Calculated properties

According to DD-RSH-CAM, substitutional Li on the In site in wurtzite InN [P63mc] has a distance from the Li atom to its nearest neighbour, N (charge +2) of 1.90 Å and a displacement of the Li atom from the lattice site (charge +2) of 1.00 Å.
At the ωB97M-V//ωB97X-D3(BJ) level, the gas-phase oxidative addition NbHCp2 + H2O → NbH2Cp2(OH) shows a Eckart tunneling factor at the highest transition state (100 °C, singlet path) of 3.4, a Eckart tunneling factor at the highest transition state (200 °C, singlet path) of 2.1, a Eckart tunneling factor at the highest transition state (300 °C, singlet path) of 1.6 and a Eckart tunneling factor at the highest transition state (400 °C, singlet path) of 1.4.
At the optB88-vdW//rev-vdW-DF2 level, Rh(hfac)(CO)2 adsorbed on Rh(211) precovered with 5.6 O per nm² (1.78 nm² cell, hfac: hexafluoroacetylacetonate) (remark: the same calculation in rev-vdW-DF2 missed its lab check on clean surfaces; it binds differently on the clean surface) shows a change in adsorption energy from the clean surface (positive if weaker) of 1.74 eV.
According to rev-vdW-DF2, Al(CH2CHCH2)I2 surface species on a Ni2Al3(10-11) slab with aluminum termination (remark: this method missed its lab check on binding energies) has a harmonic free energy of adsorption at 10 Pa (200 °C) of -1.79 eV, a harmonic free energy of adsorption at 10 Pa (300 °C) of -1.47 eV and a harmonic free energy of adsorption at 10 Pa (400 °C) of -1.15 eV.
At the r²SCAN level, an O atom (bonded to 1 In, 1 Ga and 1 Zn; 3.92 Å from the defect) at interstitial H (charge +1; as a hydroxyl; nearest metals Zn at 2.4 Å, Zn at 2.5 Å, In at 2.6 Å, Ga at 2.6 Å and Ga at 2.8 Å) in amorphous InGaZnO_x (In/Ga/Zn molar ratio 4/1/1) (remark: not checked against measurements; a learned potential made the glass; without the cell's charged background, about 0.2 eV higher per unit of positive charge; with the core hole its sign may differ) shows an initial-state O 1s binding-energy shift (relative to its element's mean in the defect-free film) of 0.11 eV and an initial-state O 1s binding-energy shift (relative to the same atom without the defect) of 0.07 eV.
At the PBEsol ΔSCF on r2SCAN+rVV10 geometries level, an N atom (bonded to 3 H, and to Si of the surface; donating 2 H bonds to Cl) of intact adsorbed NH3 on Si0.5Ge0.5(100)-(2×1):Cl with one Cl per dimer atom (0.82 nm⁻² coverage) (remark: one random arrangement of the alloy) shows a core-level N 1s binding energy (from the vacuum level of the adsorbate-free surface, calibrated to one measured line) of 405.45 eV.
At the HISS level, Sb on Si's site next to interstitial Si in diamond cubic Si [Fd-3m] (net spin 0 μB at charge +1 and 1 μB at charge 0, in a metastable form at charge +1) (remark: it has rearranged away from the named sites; such barriers missed their lab check, and real ones can be far lower) shows a classical capture barrier from the configuration-coordinate curves (hole capture at charge 0) of 0.79 eV and a Marcus capture barrier (hole capture at charge 0) of 0.38 eV.
According to r2SCAN+rVV10, a surface O atom (bonded to H and Hf, and to Zr of the adsorbate; accepting an H bond from O; 1.7 Å below the adsorbate-free surface's top heavy atom) beside the adsorbed product of the step O-H* + ZrCp(NMe2)3 → O-Zr(C5H5)(NMe2)2* + HNMe2 on amorphous HfO2 with 6.7 OH per nm² (coverage 0.84 per nm²) (remark: one small patch, and a learned potential made the glass; the product may have lower forms) has a bond length O-H of 0.97 Å, a bond length O-Hf of 2.16 Å, a bond length O-Zr (to the adsorbate) of 2.43 Å and a hydrogen-bond length from H to its acceptor (accepted from O) of 1.95 Å.
According to r2SCAN on r2SCAN+rVV10 geometries, 2H-MoTe2 (P63/mmc) with C on 2.08% of the Te sites (5.4×10²⁰ cm⁻³) (bulk layered crystal, periodic array of neutral dopants, at the undoped r2SCAN+rVV10 lattice, no spin-orbit coupling) (remark: not checked against measurements) has a shift on doping of the lowest level into which the conduction band edge splits of -0.237 eV, a spectral weight of the lowest level into which the conduction band edge splits of 20 %, a shift on doping of the second-lowest level into which the conduction band edge splits of 0.054 eV, a spectral weight of the second-lowest level into which the conduction band edge splits of 58 %, a shift on doping of the third-lowest level into which the conduction band edge splits of 0.132 eV and a spectral weight of the third-lowest level into which the conduction band edge splits of 8 %.
At the r2SCAN+rVV10 level, a wurtzite-phase AlN(0001) layer between two niobium (111) contacts held at the same potential (8 cation layers thick, bcc Nb strained to match the film, abrupt interfaces, single domain) (remark: not checked against measurements; an electrode reconstructed) shows an out-of-plane zero-field polarization of the structure in the film's middle (counted from the layered hexagonal structure) of 135.7 μC/cm², an electric displacement field in the film's middle of 136.2 μC/cm² and an out-of-plane strain in the film's middle (relative to the bulk at the same in-plane lattice) of 0.0 %.
According to G0W0@ωB97X-D3(BJ)//ωB97X-D3(BJ), gaseous Sn(acac)2 (name: bis(acetylacetonato)tin) (remark: not checked against measurements) has a binding energy of occupied level 8 (counted from the highest, with levels of like energy grouped) of 13.4 eV, a binding energy of occupied level 9 (counted from the highest, with levels of like energy grouped) of 13.6 eV, a binding energy of occupied level 10 (counted from the highest, with levels of like energy grouped) of 13.9 eV, a binding energy of occupied level 11 (counted from the highest, with levels of like energy grouped) of 14.3 eV, a binding energy of occupied level 12 (counted from the highest, with levels of like energy grouped) of 14.5 eV and a binding energy of occupied level 13 (counted from the highest, with levels of like energy grouped) of 14.5 eV.
According to ωB97M-V/C-PCM//B3LYP-D4, the aqueous cleavage of the Ga-O bond of [Ga(OH)3-OSi(OH)3]⁻ (a cluster model of a silicate of Ga) by H2O2 (keeping its O-O bond) (+3 explicit H₂O, c(etchant) = 1 mol/L, metal first coordinates the entering group, alternative to the most favorable path found) (remark: this method missed its lab check; the metal has fewer neighbors than in many solids, so may react far more easily than its film; the metal may hold too few waters; ωB97M-V's barriers on metals are below measured ones; forms with a further bridge, which can be much lower, were left out) has a Gibbs energy barrier at 25 °C (largest rise from the reactants or any minimum reached first) of 75.2 kJ/mol.
According to rev-vdW-DF2, the reaction Ni(dmap)2* → Ni(CH3N(CH3)CH2C(CH3)O)(dmap)* + H* on Al/Ni-terminated NiAl(110) precovered with 7.3 CH3 per nm² (1.64 nm² cell, dmap: 1-dimethylamino-2-propoxide) has a C-H distance in the transition state (breaking bond) of 2.00 Å, a magnitude of the transition state's imaginary frequency (rigid slab) of 170 cm-1, a net Bader charge on the adsorbate in the transition state of 0.13 e and a zero-point correction to the forward barrier of -0.21 eV.
According to rev-vdW-DF2, *MoO2Br2 → *MoOBr2 + *O on Mo(110) predosed with silicon to 10.7 atoms nm⁻² (1.12 nm² surface supercell) (remark: this method missed its lab check on clean surfaces' barriers) has an energy of the transition state relative to the gas-phase reactant of -1.71 eV.
According to r2SCAN-D4//ωB97X-D3(BJ), the gas-phase dissociation AsMe2(SiMe3) → AsMe(SiMe3) + CH3 (remark: not checked against measurements) has a bond dissociation energy at 0 K of 2.45 eV.
At the optB88-vdW//rev-vdW-DF2 level, bond scission SiH2I2* → SiH2I* + I* on Ru/Si-terminated CsCl-structure RuSi(110) bearing 2.1 coadsorbed trimethylenemethane per nm² (0.97 nm² cell, tmm: trimethylenemethane) (remark: not checked against measurements; the surface itself rearranges; the layer rearranges into a higher form than its reference, and a lower one may exist; it may split as it lands) shows a reaction energy (each species adsorbed separately) of -1.50 eV.
At the HSE06 on r2SCAN geometries level, an O atom (bonded to 1 In and 2 Ga at 1.86 to 2.26 Å) in a-InGaO (In:Ga = 2:1) (defect-free, melt-quenched sample 7) (remark: such values missed their lab check; a learned potential made the glass) shows a quadrupole coupling C_Q of ¹⁷O of -3.92 MHz.
At the rev-vdW-DF2 level, an ordered monolayer of the phosphonic acid C4H11O3P (R-PO(OH)2 → RPO3* + H2, R = butyl) on pristine Al(111) (molecules packed at 4.15 per nm², 2 to a cell) (remark: not checked against measurements; a thicker slab binds a little more weakly) shows a reaction energy per molecule (from the uncoated surface and the gas, negative if favourable) of -3.47 eV and a reaction energy per area (from the uncoated surface and the gas, negative if favourable) of -14.4 eV/nm².
At the optB88-vdW//rev-vdW-DF2 level, SiH3SiHSiH3 adsorbed on Si-terminated CoSi2(111) precovered with 4.0 (Cp) per nm² (1.49 nm² cell) (remark: the same calculation in rev-vdW-DF2 missed its lab check on clean surfaces; a bond is so stretched that an adsorbate may be little more than its pieces; the layer rearranges into a higher form than its reference, and a lower one may exist; an adsorbed state may be short-lived; the layer has a lower arrangement that the search missed; the clean surface was searched harder than the layer; the clean surface's cell may differ in width) shows a change in adsorption energy from the clean surface (positive if weaker) of 1.07 eV.
At the r²SCAN level, Ar interstitial migration in TiSi [Pnma] (highest saddle for diffusion along [010], Ar coordinated by 3 Ti and 2 Si, host Ti off lattice sites) shows a shortest Ar-Ti distance of 2.21 Å, a shortest Ar-Si distance of 2.25 Å, a distance of Ar from the nearest ideal Ti site (a vacated one) of 1.45 Å and a length of Ar's hop of 2.56 Å.
According to LAK on r2SCAN geometries, a Zn atom (bonded to 4 O; 3.65 Å from the defect) (the lower in coupling of 2 such) at interstitial H (charge +1; as a hydroxyl; nearest metals Ga at 2.4 Å, Zn at 2.4 Å, Ga at 3.0 Å, Zn at 3.1 Å and Zn at 3.5 Å) in a-GaZnO (Ga:Zn = 1:1) (remark: such values missed their lab check; a learned potential made the glass) has a quadrupole coupling C_Q of ⁶⁷Zn of -31.3 MHz.
According to r2SCAN+rVV10, graphene with an adsorbed Nb_4 cluster (energetically preferred 3D or upright adsorption geometry) has a shortest Nb-Nb distance within the cluster of 2.54 Å, a shortest distance to a surface C atom of 2.40 Å, a net Bader charge on the cluster of 1.42 e, a net Hirshfeld spin moment on the cluster of 1.1 μB and an adhesion energy against the free cluster frozen in this shape (positive if bound) of 3.05 eV.
At the HISS level, an O vacancy near the interface of amorphous SiO2 on β-Ga2O3(-201) (4.2 Å into the amorphous SiO2 from interface 2, at a site bonded to 2 Si) (remark: one site in one model; shallow levels aren't counted) shows a stable charge with the Fermi level at the VBM of β-Ga2O3 of 2 e and a stable charge with the Fermi level at the CBM of β-Ga2O3 of 0.00 e.
At the rev-vdW-DF2 level, *NH3 → *NH2 + *H on Ir(211) predosed with fluorine to 14.6 atoms nm⁻² (1.09 nm² surface supercell) (remark: this method missed its lab check on clean surfaces' barriers; the layer has a lower arrangement that the search missed; the barrier may be too high, as the path starts above the reactants' lowest state; the surface itself rearranges; the layer rearranges into a higher form than its reference, and a lower one may exist) shows an activation barrier from the adsorbed reactant of 3.23 eV, an energy of the transition state relative to the gas-phase reactant of 0.43 eV and an energy of the transition state less that on the clean surface, both relative to the gas of 0.97 eV.